First-principles data

Calculations on a (100) slab of Pd7V5 (space group C2/m) (12.2 Å slab) with HSE06 yield a work function of 4.36 eV.
Calculations on a (0001) slab of AuPd2Sn4 (space group R-3m) (9.2 Å slab) with r2SCAN yield a work function of 4.15 eV.
With r2SCAN, we obtain for a (11-20) slab of AgBaBi (space group P-6m2) (7.3 Å slab) a work function of 3.29 eV.
With r2SCAN, we obtain for a (001) slab of Ga6PdRu5 (space group Immm) (6.4 Å slab) a work function of 4.78 eV.
Calculations on a (100) slab of Ag4Ti (space group I4/m) (16.1 Å slab) with PBEsol yield a work function of 4.47 eV.
Calculations on a (111) film of NbW (t ≈ 7 Å, outermost Nb atoms replaced with Ta) with r2SCAN yield a work function of 3.62 eV.
With PBEsol, we obtain for a (101) slab of Cu2Pd3 (space group P4/mmm) (10.8 Å slab) a work function of 4.95 eV.
Calculations on a (100) slab of KNi2P2Sb2 (space group Immm) (9.4 Å slab) with PBEsol yield a work function of 3.89 eV.
Calculations on a (11-20) slab of Co2Ge2ScZn (space group P-3m1) (7.9 Å slab) with r2SCAN yield a work function of 4.51 eV.
With AM05, we obtain for a (100) slab of Al2CaCu2 (space group P4/nmm) (4.1 Å slab) a work function of 3.21 eV.
With LDA, we obtain for a (10-10) slab of AlCu2Ti (space group P63/mmc) (3.5 Å slab) a work function of 4.13 eV.
With mBEEF, we obtain for a (001) film of Al2CoHf (≈13-Å-thick layer, indices in the ordered crystal's lattice basis) a work function of 4.11 eV.
Calculations on the (001) surface of HfAs (space group Cmcm) (10.9 Å film) with HSE12s yield a work function of 3.00 eV.
With v2-sregTM, we obtain for the (110) surface of IrNiSi (space group F-43m) (15.4 Å film) a work function of 5.06 eV.
With r2SCAN, we obtain for a (110) slab of AgY5 (space group P4/mmm) (10.0 Å slab) a work function of 2.82 eV.
With mBEEF, we obtain for a (100) slab of AlFe2Zn (space group I-4m2) (7.2 Å slab) a work function of 4.51 eV.
With HSE06, we obtain for a (101) film of TaIr (about 11 Å thick ({210} on the underlying cubic axes), with Rh for the outermost Ir) a work function of 4.44 eV.
With HSE06, we obtain for the (010) surface of TaPd6Cu5 (space group Cmmm) (11.8 Å film) a work function of 4.47 eV.
Calculations on a (100) slab of K2PtSb2 (space group Cmcm) (10.3 Å slab) with r2SCAN yield a work function of 3.15 eV.
With HISS, we obtain for a sheet of PbSe2Sn (space group R3m) (4-layer stack) (remark: doubtful) a work function of 5.79 eV.
With HSE06, we obtain for neutral antisite bromine on the chlorine sublattice in a sheet of AgBrCl (36-atom host supercell) (remark: doubtful: the run may have ended in a false, metastable or unconverged electronic or spin state) a work function of 6.66 eV.
With HSE06, we obtain for the (110) surface of Ti2Ni3Si4 (space group Cmce) (7.0 Å film) a work function of 4.62 eV.
With r²SCAN-L, we obtain for a (110) slab of MnRu2Ta3 (space group P4/mmm) (8.6 Å slab) a work function of 4.53 eV.
Calculations on a (100) film of MnAl (about 8 Å thick (on the ordered crystal's own axes), with Sn for the outermost Al) with optB86b-vdW+SOC yield a work function of 4.35 eV.